Calculated properties

Calculations on C(i)-Sc(Si) in 4H-SiC (4H polytype, charge -2, spin 1/2, on the quasi-cubic site of Si, about Cs symmetry, nucleus: Sc with 5 C at 2.09 to 2.17 Å, part of the defect, 2.09 Å from the atom with the most spin) with DD-PBE0 on HSE06 geometries (remark: transition-metal guests' couplings missed their lab check) yield a ⁴⁵Sc isotropic hfc constant of -14.7 MHz and an anisotropic hyperfine constant b of ⁴⁵Sc (A∥ = a + 2b) of 19.6 MHz.